DFT results

1. cuprous chromite (CuCrO2) (C2/m, No. 12), under an applied pressure of 20 GPa: mBJ theoretical band gap 1.63 eV [experiment: CuCrO2 (R-3m) at ambient pressure: band gap 3.2 eV]
2. In3Ga2AlN6 (Cm): PBE+D3 mean electron effective mass 0.11 electron masses